Computed values

r²SCAN gives Al4Si4As3P (Cm) an ε(0) of 10.8.